DFT results

When YCuSn in No. 186 (same cell size and shape as ZrCuSn) is calculated with r2SCAN-L, the density of states N(E) averaged over approximately EF ± 0.2 eV is 0.187 states/eV per atom.
When CdPbF6 in No. 148 is calculated with DFT-PBEsol, the volume is 12.2 A^3/atom.
When ScPdIn2 in No. 123 is calculated with DFT (LDA) (remark: doubtful), the density of states N(E) averaged over approximately EF ± 0.2 eV is 0.733 states/eV per atom.
We ran DFT-PBEsol on AgCl3 in No. 166 and found that its E_f is -0.26 eV atom⁻¹.
When Ga3B2P5 in No. 160 is calculated with AK13, the hole effective mass mh* harmonically averaged over directions is 0.315 m_e.
We ran HSE12s on K2NaSbS2Se2 in No. 42 and found that its calculated energy gap is 2.67 eV.
When W5Pt in No. 65 is calculated with MACE-MPA-0 (machine-learned potential), the E_f is 0.10 eV atom⁻¹.
When Nb2VMo in No. 225 is calculated with hybrid DFT (HSE06), the lowest ω_opt(Γ) (< 0 if imaginary) is 206.3 1/cm.
When Na2SrGeBr6 in No. 146 is calculated with DFT-PBEsol, the lowest ω_opt(Γ) (< 0 if imaginary) is 45.04 1/cm, the ⟨ε∞⟩ is 3.740, the isotropically averaged refractive index n(λ → ∞) is 1.934 and the signed birefringence (nε − nω) is 0.010.
We ran SevenNet-l3i5 (machine-learned potential) on CuCd2GaSe4 in No. 82 and found that its volume is 26.1 A^3/atom.
We ran DFT-PBEsol on Pd4S3O in I-42m and found that its bulk modulus K is 124 GPa.
We ran DFT (r2SCAN) on Sr2CuO2Cl in No. 166 and found that its density is 3.986 g cm⁻³, its mean NN distance is 2.224 Å, its a-axis lattice constant is 4.012 Å, its c-axis lattice parameter is 27.46 Å and its average distance from the Cl site to its 6 nearest neighbors is 3.144 Å.
When TiAgAl5 in P4/mmm is calculated with DFT (r2SCAN), the density is 4.078 g cm⁻³, the mean NN distance is 2.693 Å, the a-axis lattice constant is 3.966 Å, the c-axis lattice parameter is 7.525 Å and the average distance from the Ag site to its 8 nearest neighbors is 2.649 Å.
When RuNi2Cu in No. 187 (ε_[1-100] = -1.5%, uniaxial) is calculated with hybrid DFT (HSE06), the density of states N(E) averaged over approximately EF ± 0.2 eV is 0.626 states/eV per atom and the average Fermi velocity is 5.032 10⁵ m/s.
We ran DFT-PBEsol on BaSrLaTaO6 in Cm and found that its E_f is -3.16 eV atom⁻¹.
When BaPdAgZn in No. 160 is calculated with MACE-MPA-0 (machine-learned potential) (remark: without LO-TO splitting), the top zone-centre optical mode is 148 1/cm.